DFT results

compound; space group; method; remark; result
monoclinic MgLa2HfO6; C2/m; r2SCAN+D3(BJ)-ATM; without LO-TO splitting; highest Γ-point phonon frequency 723 cm^-1
rhombohedral ordered Mg0.5Zn0.5O; R-3m; LDA+U; -; εs 13.8
rhombohedral Rb2AuBr; R-3m; HSE06; -; computed electronic band gap 3.24 eV
B19 VPt; -; PBEsol+DMFT; -; "largest persistent d-electron local moment in the paramagnet 0.471 μ_B; largest unscreened (instantaneous) d-shell local moment 1.967 μ_B; m*/m_band 1.479"